First-principles data

Sr8RuPt3 (Pm-3m) by PBEsol+DMFT => largest lasting moment of a d shell in the paramagnet 0.395 μB, largest instantaneous moment of a d shell 1.263 μB, mass enhancement of the quasiparticles 1.209
MnWO4 (P-1) by PBEsol+DMFT (remark: not the ground state) => largest lasting moment of a d shell in the paramagnet 4.791 μB, largest instantaneous moment of a d shell 4.813 μB
hexagonal CoCN$_2$ (No. 194) by PBEsol+DMFT => largest lasting moment of a d shell in the paramagnet 0.413 μB, largest instantaneous moment of a d shell 1.373 μB, mass enhancement of the quasiparticles 1.808
HfTaVC2 (C2) by PBEsol+DMFT => largest lasting moment of a d shell in the paramagnet 0.123 μB, largest instantaneous moment of a d shell 1.778 μB, mass enhancement of the quasiparticles 1.129
cubic Ni$_7$Ge (No. 225), biaxially strained by +1.2% in the (001) plane by PBEsol+DMFT => largest lasting moment of a d shell in the paramagnet 0.290 μB, largest instantaneous moment of a d shell 1.046 μB, mass enhancement of the quasiparticles 1.981
tetragonal Co$_4$Rh (No. 87) by PBEsol+DMFT => largest lasting moment of a d shell in the paramagnet 0.847 μB, largest instantaneous moment of a d shell 1.669 μB, mass enhancement of the quasiparticles 2.333
ScPdP (F-43m), on the lattice of ScPdAs by PBEsol+DMFT => largest lasting moment of a d shell in the paramagnet 0.000 μB, largest instantaneous moment of a d shell 0.785 μB
hexagonal NbMoPt$_6$ (No. 187) by PBEsol+DMFT => largest lasting moment of a d shell in the paramagnet 0.222 μB, largest instantaneous moment of a d shell 1.802 μB, mass enhancement of the quasiparticles 1.098